Calculated properties

At the r2SCAN+rVV10 level, a surface O atom (bonded to H and 2 Zn; accepting an H bond from O; 0.2 Å above the adsorbate-free surface's top heavy atom) beside the adsorbed product of the step O-InEt2* + H2O → O-InEt(OH)* + C2H6 (earlier: InEt3 binds at O-H and loses Et as C2H6) on ZnO(0001) (wurtzite, hydroxylated, 5.6 bridging OH/nm²) (adsorbate coverage of 0.92 per nm²) (remark: the slab has an unscreened polarization field; the product may have lower forms) shows an interatomic distance between bonded O and H atoms of 0.96 Å, a shortest O–Zn bond length of 2.06 Å, a maximum O–Zn bond length of 2.08 Å and a H···A contact length of the accepted hydrogen bond (D = O) of 2.23 Å.

At the r2SCAN+rVV10 level, an O atom (bonded to H and C) of intact adsorbed HCOOH on Pt(111) (clean surface) (adsorbate coverage of 0.94 per nm²) shows an interatomic distance between bonded O and H atoms of 1.01 Å, an interatomic distance between bonded O and C atoms of 1.30 Å and a height h above the top non-H atom of the adsorbate-free slab of 3.0 Å.

At the r2SCAN+rVV10 level, a surface O atom (bonded to H and 2 Ti; level with the adsorbate-free surface's top heavy atom) beside reacted acetic acid (split into C2H3O2 (on Ti) and H (on O)) on pristine (110) facet of rutile-type TiO2 (adsorbate coverage of 0.87 per nm²) (remark: other products may be lower) shows an interatomic distance between bonded O and H atoms of 0.96 Å, a shortest O–Ti bond length of 2.02 Å and a maximum O–Ti bond length of 2.03 Å.

According to r2SCAN+rVV10, a surface O atom (bonded to H and 2 Zr; 0.1 Å above the adsorbate-free surface's top heavy atom) beside reacted CF3COOH (split into C2F3O2 (on Zr) and H (on O)) on bare monoclinic ZrO2(-111) (coverage 0.75 per nm²) (remark: other products may be lower) has an interatomic distance between bonded O and H atoms of 0.96 Å, a shortest O–Zr bond length of 2.17 Å and a maximum O–Zr bond length of 2.24 Å.